With hybrid DFT (HSE06), we obtain for Ba2RuAlO6 (space group R-3m, no. 166) (remark: not the ground state) a computed widest gap near the Fermi level of 2.034 eV, a computed gap between filled and empty levels of 2.034 eV and a largest spin moment on one atom of 1.783 μB.
With HSEsol, we obtain for Ga4NAs2Sb (space group I-4, no. 82) a computed widest gap near the Fermi level of 0.329 eV and a computed gap between filled and empty levels of 0.329 eV.